Simulation summary

Y2AsTe in R-3m / r²SCAN / formation energy from the elements: -1.8 eV per atom